DFT results

Q: What does PBEsol give for the (001) surface of HfN$_2$Zr in I4$_1$/amd (9.1 Å thick)?
A: The electronic DOS in a window of about ±0.2 eV centered on the Fermi energy is 0.404 states/eV per atom.

Q: What does PBE give for the (110) surface of Al$_2$CoCu in P4/mmm (4.0 Å thick)?
A: The electronic DOS in a window of about ±0.2 eV centered on the Fermi energy is 0.652 states/eV per atom, the spin polarization near the Fermi level is -30.90 % and the largest local spin magnetic moment μ$_{spin}$ is 0.623 Bohr magnetons.

Q: What does PBE give for BaGaIn$_2$NaP$_4$ in P$\bar{4}$2m (remark: doubtful)?
A: The electronic DOS in a window of about ±0.4 eV centered on the Fermi energy is 0.098 states/eV per atom.

Task: estimate the LDA result for the (0001) surface of FeRu$_3$ in P6$_3$/mmc (6.2 Å thick) (remark: doubtful: it includes the strain energy of another functional's geometry).
Answer: surface formation energy 3.13 J/m²

Q: What does PBEsol give for CoRh in R$\bar{3}$m?
A: The a-axis lattice constant is 2.613 Å, the c-axis lattice parameter is 12.52 Å, the ρ is 10.89 g/cm3, the average nearest-neighbor distance ⟨d$_{NN}$⟩ is 2.575 Å and the shortest interatomic distance is 2.575 Å.

Task: estimate the PBEsol result for RbKAl2F8 in Cmmm.
Answer: volume 13.5 Å^3/atom

Task: estimate the PBEsol result for the (11$\bar{2}$0) surface of HfMoN$_2$ in P$\bar{6}$m2 (6.0 Å thick).
Answer: average nearest-neighbor distance ⟨d$_{NN}$⟩ 2.063 Å, extent of the slab's atomic coordinates along the surface normal 4.513 Å and shortest interatomic distance 1.996 Å

Task: estimate the r2SCAN+rVV10 result for F$_4$GePb in P2$_1$ (remark: doubtful: it relaxed to a cell whose proportions differ from the given one's by over 8%).
Answer: computed E$_{gap}$ 3.88 eV

Task: estimate the revPBE result for the (010) surface of AgCu$_2$Sn in P2$_1$/m (6.7 Å thick).
Answer: work function Φ 4.20 eV

Task: estimate the PBEsol result for Pd.
Answer: aggregate compressional wave velocity V$_P$ 4.741 km s⁻¹, transverse elastic wave velocity in the polycrystal 2.053 km s⁻¹ and Debye temperature from elastic constants 283.0 K
In experiments on it, the longitudinal speed of sound is 4.68 km/s, the transverse speed of sound is 1.958 km/s (298 K, quasi-isotropic) and the Debye temperature is 274 K (bulk value).

Task: estimate the LDA result for NiSi$_2$ in Fm$\bar{3}$m.
Answer: electronic DOS in a window of about ±0.4 eV centered on the Fermi energy 0.287 states/eV per atom

Q: What does PBE+D4 give for Bi$_3$SbTe$_6$ in Cm (remark: doubtful: it includes the strain energy of another functional's geometry)?
A: The heat of formation is -0.20 eV/atom.

Task: estimate the PET-MAD-S 1.6+D3(BJ) (machine-learned potential) result for a sheet of WSSe in P3m1 (3 layers).
Answer: cleavage energy 0.48 J/m²

Task: estimate the r2SCAN result for a 2D sheet of Ge$_2$SSe (remark: doubtful: it includes the strain energy of another functional's geometry).
Answer: heat of formation -0.12 eV/atom

Task: estimate the r2SCAN result for B$_2$GaP$_3$ in I$\bar{4}$m2.
Answer: computed largest energy gap near the Fermi level 0.715 eV and computed energy gap between occupied and unoccupied states 0.715 eV

Q: What does LDA give for the (110) surface of rock-salt HfC in Fm-3m (4.9 Å film)?
A: The electronic DOS in a window of about ±0.2 eV centered on the Fermi energy is 0.485 states/eV per atom.